| Compound | Symmetry | Case | Functional | Result |
|---|---|---|---|---|
| Al5P2AsSb2 | Imm2 | neutral As-on-P antisite, 70-atom cell | HSE06 | theoretical widest gap near the Fermi level 1.329 eV; theoretical gap between filled and empty levels 1.329 eV |
| WC-type RuB | - | In atom occupying a Ru lattice site (InRu), 1 out of 18 | r²SCAN | density of states within about 0.4 eV of the Fermi level 0.311 states/eV per atom |
| Ba6Ru2N6O | R-3, no. 148 | - | SevenNet-0 (machine-learned potential) | shear modulus (Hill average) 11.48 GPa; Young's modulus (Hill average) 30.97 GPa; elastic constant C11 67.70 GPa; elastic constant C12 29.25 GPa; elastic constant C13 22.23 GPa; elastic constant C33 39.62 GPa |
| lithium phosphide LiP | P21/c, no. 14 | Mg atom occupying a Li lattice site (MgLi) (9-fold site), 1 out of 32 | HSE06 | substitution energy 1.45 eV |
| VMo | - | (001) film, about 12 Å thick ({100} on the underlying cubic axes), with Re for the outermost Mo | HSE06 | theoretical band gap 0.00 eV |
| Ta2Nb2CN | P3m1 | (11-20) surface, 7.8 Å film | r²SCAN | surface energy 3.17 J/m² |
| Zr2In9 intermetallic | P-3, no. 147 | neutral Zr monovacancy (VZr), In-rich limit, 33-atom supercell | PBEsol | formation energy 0.32 eV |
| Y3RhGa3Sn2 intermetallic | P-62m, no. 189 | (10-10) slab, 18.6 Å thick film | HSE06 | density of states within about 0.2 eV of the Fermi level 0.288 states/eV per atom |